Simulation summary

* GdCr2Al20 [Fd-3m, #227]: r2SCAN Drude plasma energy ħΩ_p 2.95 eV, root mean square (RMS) electron velocity on the Fermi surface 3.65 ×10⁵ m/s, λ × ρ_0 23.5 ×10⁻¹⁶ Ω m², spin polarisation of the current -4 %
* CrP2O7 [P21, #4]: r²SCAN+U net magnetic moment μ 0.2 μB per atom